Simulation summary

According to r2SCAN+rVV10, an O atom (in C2H4O2; bonded to H and C) of reacted acetic acid (inserted into a surface Si-Si bond) on silicon (100) surface in the 2×1 reconstruction with one hydrogen atom bonded to each dimer atom (coverage 0.85 per nm²) (remark: other products may be lower) has a bond length O-H of 0.97 Å, a bond length O-C of 1.42 Å and a height above the adsorbate-free surface's top heavy atom of 1.8 Å.
According to r2SCAN+rVV10, an O atom (bonded to H and C, and to Hf of the surface) of intact adsorbed iPrOH on non-crystalline HfO₂ carrying 6.7 OH per nm² of surface (coverage 0.84 per nm²) (remark: one small patch, and a learned potential made the glass) has a bond length O-H of 0.97 Å, a bond length O-C of 1.45 Å, a bond length O-Hf (to the surface) of 2.39 Å and a height above the adsorbate-free surface's top heavy atom of -1.4 Å.
At the r2SCAN+rVV10 level, an O atom (in C2H5Cl2HfO2; bonded to H, C and Hf) of the adsorbed product of the step O-HfCl3* + glycol → O-HfCl2(OCH2CH2OH)* + HCl (earlier: HfCl4 binds at O-H and loses Cl as HCl) on α-cristobalite SiO2(101) with 4.9 single silanols per nm² (coverage 0.61 per nm²) (remark: the product may have lower forms) shows a bond length O-H of 0.96 Å, a bond length O-C of 1.45 Å, a bond length O-Hf of 2.32 Å and a height above the adsorbate-free surface's top heavy atom of 2.8 Å.
At the r2SCAN+rVV10 level, an O atom (in C2H7OSi; bonded to H and Si, and to Al of the surface) of reacted SiMe3(OH) (split into C2H7OSi (on Al and O) and CH3 (on Al)) on clean (0001) face of Al₂O₃ in the alpha phase (coverage 0.73 per nm²) (remark: other products may be lower) shows a bond length O-H of 0.97 Å, a bond length O-Si of 1.77 Å, a bond length O-Al (to the surface) of 1.87 Å and a height above the adsorbate-free surface's top heavy atom of 2.0 Å.
At the r2SCAN+rVV10 level, a surface O atom (bonded to H and Ga, and to Mo of the adsorbate; 0.4 Å below the adsorbate-free surface's top heavy atom) beside the adsorbed product of the step O-H* + MoO2Cl2 → O-MoO2Cl* + HCl on non-crystalline InGaZnO₄ carrying 6.9 OH per nm² of surface (coverage 0.86 per nm²) (remark: one small patch, and a learned potential made the glass; the surface is metastable, as it has a lower form; the product may have lower forms) shows a bond length O-H of 0.96 Å, a bond length O-Ga of 1.85 Å and a bond length O-Mo (to the adsorbate) of 2.39 Å.
At the r2SCAN+rVV10 level, an O atom (bonded to H and C, and to Ru of the surface) of intact adsorbed EtOH on bare Ru(0001) (coverage 0.99 per nm²) shows a bond length O-H of 0.97 Å, a bond length O-C of 1.45 Å, a bond length O-Ru (to the surface) of 2.25 Å and a height above the adsorbate-free surface's top heavy atom of 2.3 Å.
According to r2SCAN+rVV10, an O atom (bonded to H and O) of intact adsorbed H2O2 on bare NiAl(110) (coverage 1.08 per nm²) (remark: at best metastable, as a reacted form is lower) has a bond length O-H of 0.99 Å, a bond length O-O of 1.48 Å and a height above the adsorbate-free surface's top heavy atom of 2.9 Å.
According to r2SCAN+rVV10, an O atom (in H2O, which has no bond to the surface; bonded to 2 H; accepting an H bond from O) of reacted H2O2 (split into OH (with H from the slab, on Si) and H2O (with no bond to the surface)) on (0001) face of SiC (4H polytype) in which every outermost silicon atom carries one hydrogen atom (coverage 1.02 per nm²) (remark: other products may be lower) has a bond length O-H of 0.96 Å, a hydrogen-bond length from H to its acceptor (accepted from O) of 1.75 Å and a height above the adsorbate-free surface's top heavy atom of 3.6 Å.
According to r2SCAN+rVV10, a surface O atom (bonded to H and Zr, and to Hf of the adsorbate; 0.4 Å above the adsorbate-free surface's top heavy atom) beside the adsorbed product of the step O-H* + HfCl4 → O-HfCl3* + HCl on hydroxyl-covered monoclinic ZrO₂(-111) with a bridging OH density of 4.5 × 10¹⁴ cm⁻² (coverage 0.75 per nm²) (remark: the product may have lower forms) has a bond length O-H of 0.96 Å, a bond length O-Zr of 2.17 Å and a bond length O-Hf (to the adsorbate) of 2.06 Å.
At the r2SCAN+rVV10 level, a surface O atom (bonded to H and 3 Mg, and to Mg of the adsorbate; 0.1 Å above the adsorbate-free surface's top heavy atom; one of 2 alike) beside the adsorbed product of the step O-Mg(C5H5)* + H2O → O-Mg(OH)* + CpH (earlier: MgCp2 binds at O-H and loses Cp as CpH) on hydroxylated MgO(111) surface with 13.1 bridging OH groups per nm² (coverage 1.09 per nm²) (remark: the product may have lower forms) shows a bond length O-H of 0.96 Å, a shortest bond length O-Mg of 2.08 Å, a longest bond length O-Mg of 2.12 Å and a bond length O-Mg (to the adsorbate) of 2.06 Å.
At the r2SCAN+rVV10 level, an O atom (bonded to H and C; donating an H bond to O) of gaseous hexafluoroacetylacetone (enol) (Hhfac) (isolated molecule) shows a bond length O-H of 1.01 Å, a bond length O-C of 1.31 Å and a hydrogen-bond length from H to its acceptor (donated to O) of 1.60 Å.
According to r2SCAN+rVV10, an O atom (bonded to H and O, and to Ir of the surface; donating an H bond to O) of intact adsorbed H2O2 on (111) surface of iridium with 25% of its fcc hollows occupied by oxygen in a 2×2 superstructure (coverage 0.98 per nm²) (remark: at best metastable, as a reacted form is lower) has a bond length O-H of 0.98 Å, a bond length O-O of 1.46 Å, a bond length O-Ir (to the surface) of 2.19 Å, a hydrogen-bond length from H to its acceptor (donated to O) of 2.29 Å and a height above the adsorbate-free surface's top heavy atom of 1.0 Å.